First-principles data

| Formula | Symmetry | System | Method | Calculated smallest direct gap [eV] |
|---|---|---|---|---|
| ZrSiC2 | P3m1 | - | revPBE | 0.787 |
| ScInN2 | R-3m | +1% equibiaxial strain in (0001) | r2SCANh | 3.292 |